Calculated properties

crystal & symmetry & case & theory & result \\
\hline
monoclinic Pd$_2$P$_2$O$_7$ (palladium pyrophosphate) & C2/c & - & r2SCAN meta-GGA & net magnetic moment μ 0.00 μB per atom \\
orthorhombic Mn$_5$B$_6$ & Cmmm & - & r2SCAN+rVV10 & site magnetic moment (max.) 2.42 μ_B; magnetisation μ$_{0M}$ 1.46 T; absolute DOS spin polarization at E$_F$ 24 %; energy by which FM order is favored over the best competing order 8 meV per magnetic atom \\
triclinic In$_7$VSe$_{20}$ & P1 & - & r2SCAN+rVV10 & ρ$_{calc}$ 5.15 g/cc; formation energy with respect to competing phases 64 meV per atom; cohesive energy of the solid 3.22 eV per atom \\
monoclinic AuIrTe$_4$ & P2/m & pair: Au Ir & PET-MAD, in a cluster expansion on structures that the potential relaxed and DFT didn't & critical temperature for disordering predicted by a machine-learned interatomic potential's cluster expansion 2180 K; temperature at which the structure becomes fully disordered in a cluster expansion trained on machine-learning potential energies 2310 K; cluster-expansion antisite content at 1000 K based on a machine-learning force field 0.0 %; chemical ordering energy from a cluster expansion fitted to a machine-learning potential 55 meV per atom \\
kesterite Cu$_2$HgSnSe$_4$ & - & face: (0 0 1) & r2SCAN+rVV10 & {001} Wulff area fraction 7 % \\
monoclinic Cu$_2$MgSiSe$_3$S & Cm & - & r2SCAN meta-GGA & ΔH$_f$ -0.69 eV per atom \\
cubic Ca$_3$Pt$_2$In & Fd$\bar{3}$m & - & r2SCAN meta-GGA & crystal elongation from the Wulff construction 1; flatness of the crystal's equilibrium form 1; ⟨γ⟩_Wulff 0.573 J/m^2; formation energy ΔE$_f$ for a 5 nm crystallite -0.616 eV per atom; equilibrium morphology sphericity 0.86 \\
tetragonal ZnIn$_2$GeP$_4$ & I$\bar{4}$2m & - & r2SCAN meta-GGA & effective static dielectric constant seen by a point charge 12.7 \\
tetragonal Sr$_2$MnZn$_2$As$_2$O$_2$ & I4/mmm & - & r2SCAN meta-GGA & bulk modulus 73 GPa \\
AgCd2GaS4 & Pmn21 & neutral Ag vacancy & r2SCAN meta-GGA & net magnetic moment of the vacancy supercell relative to the pristine supercell 0.00 μ_B \\
monoclinic Sr$_2$B$_2$O$_5$ (strontium pyroborate) & P2$_1$/c & (001) surface plane & r2SCAN meta-GGA & surface energy 0.51 J/m^2 \\
rhombohedral MnCo$_2$Ga$_4$ & R$\bar{3}$m & (01$\bar{1}$5) surface plane & r2SCAN meta-GGA & r2SCAN-calculated energy of nondissociative adsorption of NH$_3$ -0.82 eV \\
tetragonal Ag$_2$CdSiS$_4$ & I$\bar{4}$2m & chromium at the silver position & r2SCAN, against HSE06's band edges & donor CTL below the CB minimum 0.87 eV; depth of the defect's deepest level from the nearer band edge 0.87 eV; peak emission energy E$_{em}$ of the defect 1.00 eV; classical carrier capture barrier ΔE$_b$ 1.08 eV \\
monoclinic As$_2$P$_2$S$_7$ & P2$_1$/c & - & r2SCAN+rVV10 & net magnetic moment μ 0.00 μB per atom \\
rhombohedral Cd$_5$SeS$_4$ & R3m & neutral selenium vacancy & r2SCAN+rVV10 & net magnetic moment of the vacancy supercell relative to the pristine supercell 0.00 μ_B \\
L-SbOF & Pnma & - & HSE06+D3 & ΔH$_f$ -1.79 eV per atom \\
Pt3Cd & Pm-3m & neutral Pt vacancy & r2SCAN with the RPA's correction & formation energy of a neutral Pt vacancy including the random phase approximation correction 1.30 eV \\
orthorhombic Ni$_7$Ge$_4$ & Cmcm & (111) surface plane, spin polarization neglected & r2SCAN meta-GGA & work function Φ 4.80 eV \\
tetragonal Hf$_2$TiO$_6$ & P4$_2$/mnm & - & a search for hops corrected in HSE06 (with a learned potential, which alone relaxed some or all structures) & HSE06 migration barrier of interstitial Cu along the lowest-energy path 0.406 eV \\
tetragonal La$_2$GeS & I4$_1$/amd & - & r2SCAN+rVV10 & net magnetic moment μ 0.00 μB per atom \\
rhombohedral Sr$_3$Ga$_2$O$_6$ & R$\bar{3}$m & - & r2SCAN meta-GGA & ΔH$_f$ -2.61 eV per atom \\
spinel cobalt chromite & Fd$\bar{3}$m & (100) surface plane & r2SCAN+U & H$_2$O adsorption energy at a metal or metalloid cation site -1.67 eV; CO adsorption energy at a metal or metalloid cation site -0.87 eV \\
monoclinic KNaCdP$_2$O$_7$ & P2$_1$/c & - & r2SCAN meta-GGA & crystal elongation from the Wulff construction 1.53; flatness of the crystal's equilibrium form 1.15; Wulff area ratio A$_{hkl}$/A$_{total}$ for the dominant form 37 %; ⟨γ⟩_Wulff 0.483 J/m^2; formation energy ΔE$_f$ for a 5 nm crystallite -2.231 eV per atom \\
monoclinic Ca$_3$Mo$_2$O$_7$ & Cc & - & r2SCAN+U & bulk modulus 155 GPa \\